{"compound": "ZnHfN2", "space_group": "I-42d", "method": "MS0", "heat of formation [eV/atom]": -0.96}
{"compound": "ZrRu2Si", "space_group": "Fm-3m", "method": "LC-ωPBE", "calculated minimum direct band gap [eV]": 5.116}
{"compound": "V2PdN", "space_group": "P63/mmc", "system": "on the lattice of Ti2PdN", "method": "GGA-PBEsol", "ρph(300 K) in the ab plane [micro-ohm cm]": 18.35, "e-ph resistivity at 300 K (I ∥ c) [micro-ohm cm]": 28.33, "electron-phonon coupling parameter": 0.356, "electron mean free path (EMFP) at 300 K [nm]": 5.032}
{"compound": "InGaBAlSb4", "space_group": "Pm", "method": "rev-vdW-DF2", "remark": "doubtful: it includes the strain energy of another functional's geometry", "heat of formation [eV/atom]": 0.15}
{"compound": "Nb5Ti", "space_group": "C2/m", "method": "HSE06 hybrid DFT", "lowest zone-center optical phonon frequency (negative if imaginary) [cm^-1]": 99.91}
{"compound": "Y2CuSn", "space_group": "P4/mmm", "method": "WC", "density of states within about 0.2 eV of the Fermi energy [states/eV per atom]": 0.913, "average Fermi velocity [10⁵ m/s]": 2.885}
{"compound": "ordered Al0.5In0.5O", "space_group": "I4mm", "system": "+2% uniaxial strain along [110], other dimensions held", "method": "DD-r2SCANH", "calculated minimum direct band gap [eV]": 4.235}
{"compound": "SrLi2GeS2Se2", "space_group": "C2", "method": "GGA-PBEsol", "cell parameter a [Å]": 10.25, "cell length b [Å]": 6.691, "cell length c [Å]": 6.695, "mass per unit volume [g/cm^3]": 3.749, "mean nearest-neighbor separation [Å]": 2.420, "interaxial angle β in the conventional cell [deg]": 130.1}
{"compound": "D03 triiron silicide", "system": "-3.6% uniaxial strain along [110], other dimensions held", "observed": "unstrained Fe3Si (D0_3 (AlFe3 type), Fm-3m): saturation moment per atom = 1.21 μB (6.5 K)", "method": "rMS-RPBEl", "net magnetization [μB/atom]": 1.20}
{"compound": "Ta3Mn3Ir3Al2Tl", "space_group": "Imm2", "method": "GGA-PBEsol", "volume [A^3/atom]": 14.4}
{"compound": "ordered Ga0.75Al0.25As0.75P0.25", "space_group": "R3m", "method": "r2SCAN meta-GGA", "volume [A^3/atom]": 22.2}
{"compound": "Sc2SbSe", "space_group": "P4/mmm", "system": "on the lattice of In2SbSe", "method": "r2SCAN meta-GGA", "mean nearest-neighbor separation [Å]": 2.960, "average Sc-site bond length (6 nearest neighbors) [Å]": 2.982}